{"compound": "CaBiF₆", "space_group": "R-3, #148", "method": "HSE06 with independent particles", "electronic dielectric constant ε∞ (HSE06, IPA)": 2.32, "absorption coefficient α at λ = 193 nm from the HSE06 band structure [per μm]": 33.60}